monoclinic As3 P1 Si2 Zn2 (space group No. 5), sulfur replacing phosphorus, 1/4 substitution; r2SCAN+SOC; substitution energy: 0.81 eV
YSc3Cu4 (space group P4/mmm), Zr substituting for Sc (site 3 of 3), 1 in 12; DFT-r2SCAN; substitution energy: 0.28 eV
monoclinic Si3 W5 (space group No. 15), silver replacing tungsten (15-fold site), 1/20 substitution; AM05 (remark: doubtful: it includes the strain energy of another functional's geometry); substitution energy: 1.87 eV
hexagonal O11 Sr1 Ta4 (space group No. 182), hafnium replacing tantalum (site 2 of 2), 1/8 substitution; DFT-PBEsol; substitution energy: 1.05 eV
monoclinic O3 P1 Rb1 (space group No. 14), potassium replacing rubidium, 1/8 substitution; PET-OMat-S (machine-learned potential); substitution energy: 0.01 eV
tetragonal Bi1 Pd6 Zn1 (space group No. 123), antimony replacing bismuth, 1/4 substitution; MACE-MPA-0 (machine-learned potential); substitution energy: -0.57 eV
tetragonal Ga1 N5 Sc4 (space group No. 139), titanium replacing scandium (site 2 of 2), 1/20 substitution; DFT-PBEsol; substitution energy: 0.09 eV
monoclinic Co8 Rh1 Ta3 (space group No. 10), scandium replacing tantalum (next to 12 Co), 1/6 substitution; DFT-HSE06; substitution energy: 0.46 eV
orthorhombic Ir1 Ta1 (space group No. 51), molybdenum replacing tantalum (site 2 of 2), 1/12 substitution; rev-vdW-DF2 (remark: doubtful: it includes the strain energy of another functional's geometry); substitution energy: 0.46 eV
orthorhombic Cs2 Ga1 Li3 O4 (space group No. 72), sodium replacing lithium (site 2 of 2), 1/12 substitution; DFT-HSE06 (remark: doubtful: it includes the strain energy of another functional's geometry); substitution energy: 1.20 eV
cubic Mg1 Pd1 Pt1 Zr1 (space group No. 216), indium replacing magnesium, 1/8 substitution; DFT-PBEsol; substitution energy: 0.17 eV
BiSb2Te3 (space group P-3m1), I substituting for Te (next to 3 Sb), 1 in 18; DFT (LDA) (remark: doubtful: it includes the strain energy of another functional's geometry); substitution energy: 0.06 eV
orthorhombic Br5 I1 Zr2 (space group No. 38), sulfur replacing iodine, 1/4 substitution; rVV10; substitution energy: -0.52 eV
Ag2CdSnS4 (space group Pmn21), Li substituting for Ag, 1 in 8; r2SCAN+SOC (remark: doubtful: it includes the strain energy of another functional's geometry); substitution energy: -2.23 eV
tetragonal Hf2 Ni1 Zr1 (space group No. 123), palladium replacing nickel, 1/8 substitution; DFT-HSE06; substitution energy: -0.76 eV
tetragonal Au1 Ba2 Ga4 Pt3 (space group No. 115), iridium replacing platinum (4-fold site), 1/12 substitution; PET-OMat-S (machine-learned potential); substitution energy: 0.97 eV
cubic Mg3 N2 (space group No. 206), ruthenium replacing magnesium, 1/24 substitution; DFT-PBEsol; substitution energy: 4.41 eV
orthorhombic Cu3 La2 Pd1 Sn4 (space group No. 21), germanium replacing tin (site 2 of 3), 1/12 substitution; DFT-r2SCAN; substitution energy: 0.04 eV
tetragonal Ge1 Ta1 Y1 (space group No. 139), hafnium replacing tantalum, 1/10 substitution; MACE-MPA-0 (machine-learned potential); substitution energy: -0.35 eV
BaPdCu5P2 (space group P4/mmm), As substituting for P, 1 in 8; DFT-r2SCAN; substitution energy: 0.22 eV
tetragonal Ag1 Bi1 Cr2 O8 (space group No. 82), vanadium replacing chromium (site 1 of 2), 1/8 substitution; DFT-r2SCAN (remark: doubtful); substitution energy: -0.88 eV
trigonal Mo3 S6 Se2 Sn1 (space group No. 156), nitrogen replacing sulfur (site 2 of 6), 1/18 substitution; r2SCAN+rVV10; substitution energy: 2.21 eV
rhombohedral Mg3 O6 Ru1 (space group No. 148), iron replacing ruthenium (site 2 of 2), 1/4 substitution; r2SCAN+rVV10 (remark: doubtful: it includes the strain energy of another functional's geometry); substitution energy: 0.00 eV
BaZn6Si2 (space group P4/mmm), Cd substituting for Zn (12-fold site), 1 in 24; DFT-HSE06; substitution energy: -0.03 eV
HfZr2CN2 (space group I4/mmm), Si substituting for C, 1 in 5; DFT-PBEsol; substitution energy: 3.53 eV
tetragonal Co1 Ir1 Zr2 (space group No. 123), titanium replacing zirconium, 1/16 substitution; DFT-PBEsol (remark: not the ground state); substitution energy: 0.08 eV
cubic Ca1 O4 Sr3 (space group No. 221), sulfur replacing oxygen (next to 6 Sr), 1/16 substitution; SevenNet-0 (machine-learned potential); substitution energy: 3.01 eV
Rb3FeO3 (space group C2/m), F substituting for O (5-fold site), 1 in 12; AM05 (remark: doubtful: it includes the strain energy of another functional's geometry); substitution energy: -0.89 eV
tetragonal Pt1 Rh1 Sc1 Sn1 (space group No. 119), iron replacing rhodium, 1/8 substitution; DFT-PBEsol; substitution energy: 1.39 eV
trigonal Pt1 S3 Se5 Sn3 (space group No. 156), antimony replacing tin (site 2 of 3), 1/9 substitution; SevenNet-l3i5 (machine-learned potential) (remark: doubtful: it includes the strain energy of another functional's geometry); substitution energy: 0.64 eV
triclinic O3 Si1 Sr1 (space group No. 2), barium replacing strontium (site 3 of 3), 1/6 substitution; DFT-r2SCAN; substitution energy: -0.02 eV
HfMnIr2 (space group Fm-3m), Ru substituting for Ir, 1 in 16; DFT-PBEsol; substitution energy: 0.32 eV